rhombohedral K2PbTeO6 (R3) by r2SCAN meta-GGA => energy of formation -1.41 eV per atom
MgCo2P (Pnma) by r2SCAN meta-GGA => electrons per atom (filled shells, Co 3d) 8.0, band centre from the Fermi level (filled shells, Co 3d) -2.15 eV, electrons per atom (filled shells, P 3p) 4.1, band centre from the Fermi level (filled shells, P 3p) -5.48 eV
monoclinic La4Sb2N2S (C2/m) by r2SCAN+rVV10 => states at Fermi level with spin-orbit coupling 0.11 per eV per atom
monoclinic Rh7Sn3 (C2/m), Sn-119 Moessbauer spectrometry by r2SCAN meta-GGA => mean isomer shift against CaSnO3 or SnO2 1.40 mm/s
monoclinic Hg3PaCl6 (C2/m) by r2SCAN+rVV10 => mean Bader charge (Hg) 0.27 e, mean Bader charge (Pa) 2.66 e, mean Bader charge (Cl) -0.58 e
tetragonal HfNbC2 (P4/mmm) by r2SCAN meta-GGA (remark: metallic, and in good metals electrons carry most of the heat) => bulk over shear modulus 1.34, longitudinal sound speed 7.33 km/s, transverse sound speed 4.48 km/s, mean sound speed 4.95 km/s, Debye temperature 647 K, minimum lattice thermal conductivity 1.7 W/(m K)
Ba2MgReO6 (Fm-3m) by r2SCAN meta-GGA => unscreened plasma energy of free electrons 1.44 eV, lowest plasmon 0.91 eV, width of clear window above plasmon 2.06 eV, sunlight absorbed by an opaque piece 81 %, daylight through a 10 nm film 95 %, mean interband ε2 from 800 to 2500 nm 0.16
monoclinic Pu2Tc2Ge2C (C2/m) by r2SCAN meta-GGA => energy of formation -0.50 eV per atom
KSrIrO3 (C2/m) by r2SCAN meta-GGA => sizes of spin moments (with spin-orbit coupling, Ir) 0.78 μB, sizes of spin moments (with spin-orbit coupling, O) 0.20 μB
triclinic C14H14B2N2NiO8S4 (P-1) by r2SCAN+rVV10 => field gradient Vzz (N) 1.83 ×10²¹ V/m², field gradient's asymmetry (N) 0.70, quadrupole coupling size (N) 0.903 MHz, highest NQR line (N) 0.836 MHz, field gradient Vzz (Ni) -15.6 ×10²¹ V/m², field gradient's asymmetry (Ni) 0.10
tetragonal Ag6TaVS8 (P-4m2) by r2SCAN+rVV10 shifted to the HSE06 gap => refractive index at long wavelengths 2.34, electronic permittivity 5.49, refractive index at 589 nm 2.66, birefringence at long wavelengths 0.000, birefringence at 589 nm 0.002, onset of direct absorption at 1 per μm 2.12 eV
hexagonal GdCd3 (P63/mmc) by r2SCAN meta-GGA => field gradient Vzz (Gd) 5.81 ×10²¹ V/m², field gradient's asymmetry (Gd) 0.00, quadrupole coupling size (Gd) 179 MHz, highest NQR line (Gd) 89.3 MHz, field gradient Vzz (Cd) 5.83 ×10²¹ V/m², field gradient's asymmetry (Cd) 0.93
triclinic SnGe3Cl8 (P1) by r2SCAN+rVV10 => energy of formation -0.95 eV per atom
SnO2 (Pbcn) by r2SCAN meta-GGA => electron mass (along c) 0.21 m_e, electron mass (along b) 0.22 m_e, electron mass (along a) 0.24 m_e [expt.: SnO2 (P42/mnm): electron mass 0.3 m_e (single crystal, in the basal plane); SnO2 (rutile, P42/mnm): electron mass 0.234 m_e (single crystal, 7e+15 carriers per cm³, along c)]
Y2Ru2Sn2C (C2/m) by r2SCAN meta-GGA => absorption of a small sphere in water (400 to 700 nm) 16 μm²/μm³, absorption of a small sphere in water (700 to 1350 nm) 6.6 μm²/μm³
orthorhombic CaLaNi4In2 (Pmm2) by r2SCAN meta-GGA => quadrupole coupling size (La) 21.8 MHz, highest NQR line (La) 4.21 MHz